Computed values

PET-OMat-S+D3(BJ) (machine-learned potential) run on AuHO2, sheet, -0.75% uniaxial strain along a shortest lattice vector finished: energy difference ΔE with respect to the unstrained lattice = 0.629 meV/atom, uniaxial stress as force per unit width (positive for tension) = -0.715 N/m
r2SCAN run on ordered AlAs₀.₅P₀.₅ in No. 115, -0.5% [110] uniaxial strain finished: energy difference ΔE with respect to the unstrained lattice = 0.153 meV/atom, uniaxial stress σ (positive in tension) = -0.430 GPa
GFN1-xTB (tight binding) run on Mo2SSe3, sheet, +2.25% biaxial strain in its plane finished: energy difference ΔE with respect to the unstrained lattice = 9.611 meV/atom, average in-plane stress (tensile positive) = 2.040 N/m
GFN1-xTB (tight binding) run on InAlP2 in P-4m2, -3% uniaxial strain along [001] finished: energy difference ΔE with respect to the unstrained lattice = 3.179 meV/atom, uniaxial stress σ (positive in tension) = -1.361 GPa
r2SCAN run on GePb3C3Sn in Pmm2, -2.25% uniaxial strain along [100] (remark: doubtful) finished: energy difference ΔE with respect to the unstrained lattice = 3.977 meV/atom
r2SCAN+rVV10 run on trigonal tellurium, -4.5% [11̄00] uniaxial strain finished: energy difference ΔE with respect to the unstrained lattice = 4.854 meV/atom, uniaxial stress σ (positive in tension) = -1.014 GPa
r2SCAN run on Hf3ZrO8 in Amm2, +2% uniaxial strain along [001], other dimensions held finished: energy difference ΔE with respect to the unstrained lattice = 3.753 meV/atom, uniaxial stress σ (positive in tension) = 5.755 GPa
CHGNet 0.3.0 (machine-learned potential) run on CdMgSSe in No. 156, ε = +1.5% along [11̄00], all other strain components zero finished: energy difference ΔE with respect to the unstrained lattice = 0.936 meV/atom, uniaxial stress σ (positive in tension) = 0.774 GPa
PBE run on ordered W₀.₅Mo₀.₅O₃ in No. 99, -0.8% [100] uniaxial strain finished: energy difference ΔE with respect to the unstrained lattice = 0.587 meV/atom, uniaxial stress σ (positive in tension) = -1.610 GPa
PET-OMat-S (machine-learned potential) run on HfTi4N5 in I4/m, -1.5% biaxial strain in the (100) plane finished: energy difference ΔE with respect to the unstrained lattice = 8.170 meV/atom, mean in-plane stress σ∥ (positive = tensile) = -8.929 GPa
PET-OMAD-S (machine-learned potential) run on ordered ZnSe₀.₇₅Te₀.₂₅ in No. 8, ε = +3% along [010], all other strain components zero finished: energy difference ΔE with respect to the unstrained lattice = 6.512 meV/atom, uniaxial stress σ (positive in tension) = 2.841 GPa
revPBE run on hexagonal-diamond germanium in No. 194, +1% [112̄0] uniaxial strain finished: energy difference ΔE with respect to the unstrained lattice = 0.694 meV/atom, uniaxial stress σ (positive in tension) = 0.972 GPa